First-principles data

PBEsol on r2SCAN geometries predicts that Ga substituted at the Ta position in non-crystalline Ta50N32O18 (averaged over sites) (remark: not checked against measurements; a learned potential made the glass; other atoms move most in some hops; some hops don't start from their lowest state; some hops end in hardly any well; sites were chosen for an easy hop of the host's atom) has a ΔE‡ for the hop into a neighboring Ta vacancy of 0.70 eV.